First-principles data

At the rev-vdW-DF2 level, Bi1 Ga1 In1 N1 (P3m1, trigonal) (+3.38% shear strain between [11-20] and [1-100]) shows an average distance from each atom to its closest neighbor of 2.246 Å, a minimum first-shell distance around Ga of 1.927 Å and a longest Ga–X distance (X = first-shell neighbor) of 1.927 Å.
At the GGA-PBE level, PbCdS2 (lead cadmium sulfide) (P3m1, trigonal) (on the lattice of PbCdSe2) shows an average distance from each atom to its closest neighbor of 2.725 Å and an average first-shell bond length around the S site of 2.744 Å.
At the GGA-PBE level, Al1 B1 N1 P1 (P3m1, trigonal) (+2% biaxial strain in the (0001) plane, other dimensions held) shows an average distance from each atom to its closest neighbor of 1.795 Å, a minimum first-shell distance around P of 2.015 Å and a longest P–X distance (X = first-shell neighbor) of 2.015 Å.
At the GGA-PBE level, ordered Al0.25In0.75P (P-43m, cubic) (on the lattice of AlIn3As4) shows an average distance from each atom to its closest neighbor of 2.568 Å and a mean distance between the phosphorus site and the 4 closest atoms of 2.629 Å.